DFT results

According to r2SCAN, CsCaLuF6 (F-43m) has a net magnetization of 0.0 μ_B/atom.
According to r2SCAN+U, Li2CrF4 (C2/m) (remark: the magnetic order is undecided) has a net magnetization of 0.6 μ_B/atom.
At the r2SCAN level, Li3Pd2 (R-3m) shows an intrinsic resistivity at 300 K of 9 μΩ·cm.
According to r2SCAN, Li4(BH4)Cl3 (Cc) has a compression modulus of 22 GPa.
According to HSE06, Ge2(BO3)Br (P321) has a computed direct gap Eg^dir of 4.17 eV.
At the PBEsol, for the best-conducting or the mean polarisation level, CaPd2Sn (Fm-3m) (wavelength: 633, thickness: 10) shows an Epl of the lowest plasmon mode (best-conducting or average polarization) of 12.08 eV.
At the HSE06 level, K2LuScS4 (P-3m1) shows a computed direct gap Eg^dir of 3.74 eV, a theoretical density of 3.69 g cm⁻³ and a formation energy with respect to competing phases of 10 meV per atom.
At the r2SCAN+rVV10 level, ordered Na0.25Li0.75I (R-3m) shows an atomic volume of 28 Å3/atom.
At the r2SCAN level, K2TeSe2 (Imm2) shows a static relative permittivity of 25.
According to r2SCAN+rVV10, RbI3 (Pnma) has a theoretical density of 4.52 g cm⁻³, a formation energy with respect to competing phases of -19 meV per atom and an atomization energy per atom of 2.20 eV per atom.
According to r2SCAN+rVV10, Cs4AgSnBi2 (Pma2) has a formation energy per atom of -0.4 eV per atom.
According to r2SCAN, KNa2S (P-3m1) has a formation energy per atom of -0.9 eV per atom.
At the r2SCAN+rVV10 level, TlPb2S2Cl (I4/mmm) shows a formation energy per atom of -0.8 eV per atom.
At the r2SCAN level, CaPt5Si3 (C2) (spin polarisation off) shows a formation energy per atom of -0.7 eV per atom.
According to r2SCAN, PbGaI5 (P4/n) has a formation energy per atom of -0.6 eV per atom.
At the r2SCAN level, Nb2IrPt2Sn3 (Imm2) shows a formation energy per atom of -0.4 eV per atom.
At the r2SCAN level, CaPd2P2 (I4/mmm) shows a plasma energy ħω_p (r2SCAN) of 5.10 eV, a line resistivity at 8 nm linewidth and 300 K (square cross-section, r2SCAN) of 20.0 μΩ·cm, a phonon-limited resistivity at 77 K from the Ziman formula (r2SCAN) of 3.48 μΩ·cm, a r2SCAN relative temperature coefficient of the electron-phonon resistivity, d(ln ρ)/dT, at 300 K of 0.36 % per K, a τ_Drude (300 K, r2SCAN) of 9.4 fs and a maximum-to-minimum directional resistivity ratio of 2.64.
At the DD-r2SCANH with spin-orbit coupling level, AgBrF4 (C2/m) shows an Eg^dir − Eg (DD-r2SCANH) of 0.18 eV.
According to r2SCAN+rVV10, ZnTe has a net magnetization of 0.0 μ_B/atom.
At the r2SCAN level, hexagonal Hg2NBr shows an optical permittivity ε_opt of 4.82.
At the PBEsol level, Ac4Rh3 (I-43d) shows a direction-averaged CLTE (PBEsol, full QHA, T = 300 K) of 15.0 ppm/°C and an absolute ratio of negative- to positive-Grüneisen mode contributions to thermal expansion at 300 K (PBEsol) of 0.0 %.
According to r2SCAN, NbMo5 (Cmmm) (wavelength: 633, thickness: 10) has a colour coordinate b* of 3, a CIELAB chroma of 3, a planar-surface αs of 33 %, a visible light transmission (VLT) at 10 nm film thickness of 14 %, a hyperbolic bandwidth of 0.00 eV and a reflectivity difference ΔR between polarisations at λ = 633 nm of 1 points.
According to r2SCAN, TiMo (Imma) has a formation energy per atom of -0.1 eV per atom.
According to PBEsol, Y5Se4 (I4/m) has a theoretical density of 5.67 g cm⁻³ and a Fermi-level density of states of 0.59 per eV per atom.